formula & symmetry & system & functional & remark & total magnetic moment per cell [μB] & maximum spin magnetic moment on a single atom [μB] \\
\hline
Hf$_4$TiS$_{10}$ & P$\bar{3}$m1 & Nb substitutional on Ti, 1 out of 4 & r²SCAN+D3(BJ)-ATM & doubtful & 1 & 0.421 \\
MgCd$_5$SeTe$_5$ & Pm & neutral Cd vacancy (site 3 of 5), 24-atom simulation cell & DFT-LDA & doubtful & 0.264 & 0.036 \\